Crystal	Space group	System	Method	Result
V3P	Pm-3n, cubic	-	TM	electronic density of states near the Fermi level (within about 0.2 eV) 0.660 states/eV per atom
Y3InN	Pm-3m	-	PBEsol+SOC	electronic density of states near the Fermi level (within about 0.2 eV) 0.379 states/eV per atom
A15 Zr3Au	Pm-3n	-	LDA	electronic density of states near the Fermi level (within about 0.2 eV) 1.087 states/eV per atom
Cu2SnGeTe4	I-42m, tetragonal	-	r2SCAN	electronic density of states near the Fermi level (within about 0.2 eV) 0.257 states/eV per atom
Zr4AuGaN2	P-6m2, hexagonal	-	LDA	electronic density of states near the Fermi level (within about 0.2 eV) 0.512 states/eV per atom
SrNiSi	P4/nmm, tetragonal	+0.5% equibiaxial strain in (001)	HSE06	electronic density of states near the Fermi level (within about 0.2 eV) 0.529 states/eV per atom; strain energy per atom 0.536 meV atom⁻¹; direction-averaged in-plane stress σ_ip (positive for tension) 0.344 GPa
TiTe2	P63/mmc, hexagonal	-	rVV10	electronic density of states near the Fermi level (within about 0.2 eV) 0.838 states/eV per atom
AlB3P2Bi2	Cmm2, orthorhombic	-	LAK	electronic density of states near the Fermi level (within about 0.2 eV) 0.321 states/eV per atom
LiZr3	Pmmn, orthorhombic	-	r2SCAN	electronic density of states near the Fermi level (within about 0.2 eV) 0.976 states/eV per atom
NiS2	Pnnm, orthorhombic	constrained to the NiSe2 lattice	OFR2	electronic density of states near the Fermi level (within about 0.2 eV) 0.884 states/eV per atom
Y2NiIn	P4/mmm, tetragonal	-	PBEsol	electronic density of states near the Fermi level (within about 0.2 eV) 0.675 states/eV per atom; Voigt–Reuss–Hill shear modulus 34.35 GPa; modulus of elasticity (Hill average) 89.35 GPa; elastic stiffness c11 126.3 GPa; elastic stiffness c12 40.11 GPa; elastic stiffness c13 58.64 GPa
TiNbCAs	P-6m2, hexagonal	-	PBEsol	electronic density of states near the Fermi level (within about 0.2 eV) 0.318 states/eV per atom; Voigt–Reuss–Hill shear modulus 129.2 GPa; modulus of elasticity (Hill average) 320.6 GPa; elastic stiffness c11 331.7 GPa; elastic stiffness c12 125.4 GPa; elastic stiffness c13 147.3 GPa